First-principles data

compound	space group	system	theory	remark	result	measured
GeSc₂Te₄	-	Hg substitutional on Sc in a sheet, 1 of 8 replaced	DFT (PBE)	doubtful	WF 5.41 eV	-
Hf₄C₃N	Pm3̄m, no. 221	-	r²SCAN+rVV10	-	density of states N(E) averaged over approximately EF ± 0.4 eV 0.160 states/eV per atom	-
Bi2Sb2SeSTe4	-	sheet	LAK	doubtful	E_vac − E_CBM 5.00 eV	-
WGe2	I4/mmm	(110) surface, 7.0 Å film	PET-OMAD-S (machine-learned potential)	-	surface formation energy 1.70 J m⁻²	-
α-Ga₂O₃	R3̄c, no. 167	(0001) facet, 6.7 Å slab	PBE+D4	-	IP 7.18 eV	-
BiPd₂SrP	I4mm, no. 107	(110) facet, 6.6 Å slab	MACE-MPA-0 (machine-learned potential)	-	surface formation energy 0.62 J m⁻²	-
zinc-blende CdTe	F-43m	-	hybrid DFT (HSE06)	-	theoretical Eg 1.42 eV	band gap 1.56 eV (zincblende, 300 K)
AlAgRbKF₆	F4̄3m, no. 216	-	r²SCAN+D3(BJ)	-	me* 0.56 mₑ	-
B2 AlCo	Pm3̄m, no. 221	(110) facet, 8.1 Å slab	DFT (PBE)	-	surface formation energy 2.16 J m⁻²	-
BiSb₃	R3m, no. 160	(112̄0) facet, 4.4 Å slab	PET-OMAD-S (machine-learned potential)	-	surface formation energy 0.29 J m⁻²	-
ZnMn	Pm3̄m, no. 221	(110) facet, 6.2 Å slab	PET-OMat-S (machine-learned potential)	-	surface formation energy 1.40 J m⁻²	-
BiSbP₂O₁₀	P1̄, no. 2	-	DFT (PBE)	-	hole effective mass (harmonic mean over directions) 2.615 mₑ	-
AlGa5Se6	-	neutral Se-on-Ga antisite (site 3 of 3) in a sheet, 36-atom cell	HSE06@PBE	doubtful	E_vac − E_CBM 4.93 eV	-
TaSi₂	I4/mmm, no. 139	(001) facet, 12.2 Å slab	DFT (r2SCAN)	-	WF 4.19 eV	TaSi2 (P6222): work function 4.71 eV (298 K)
MoTaSe₂Te₂	P1, no. 1	Cl substitutional on Se (site 3 of 4), 1 of 8 replaced	DFT (PBE)	doubtful	density of states N(E) averaged over approximately EF ± 0.4 eV 0.424 states/eV per atom	-
AlGaInAs₃	Imm2, no. 44	(100) facet, 4.1 Å slab	PBEsol+D3	-	E_vac − E_CBM 3.76 eV	-
NiCoFe	P3m1, no. 156	neutral Ni-on-Fe antisite, 27-atom supercell	DFT (PBE)	-	average displacement of first-nearest-neighbor atoms away from the defect site -0.009 Å; maximum host-atom displacement 0.017 Å	-
CrSBr	-	free-standing 2D crystal	HSE03	-	E_vac − E_CBM 5.30 eV	-
AlInS₃	R3c, no. 161	-	DFT (PBEsol)	-	atomic volume 19.2 Å³/atom	-
WMoN₂	P6̄m2, no. 187	(112̄0) facet, 8.5 Å slab	DFT (PBEsol)	-	WF 4.48 eV	-
alpha-quartz BeF₂	P3₁21, no. 152	(0001) facet, 10.4 Å slab	DFT (r2SCAN)	-	surface formation energy 0.95 J m⁻²	-
AlGa₄As₂P₂Sb	Cm, no. 8	-	SevenNet-l3i5 (machine-learned potential)	-	polycrystalline longitudinal sound velocity 4.880 km/s; polycrystalline transverse sound velocity 2.699 km/s; Debye temperature from elastic constants 312.4 K	-
beta-Si₃N₄	-	(0001) facet, 4.4 Å slab	HSE06@PBE	-	E_vac − E_CBM 4.15 eV	Si3N4 (amorphous): electron affinity 2.1 eV
Al₂GaP₃	P3m1, no. 156	(112̄0) facet, 9.6 Å slab	DFT (PBEsol)	-	IP 5.57 eV	-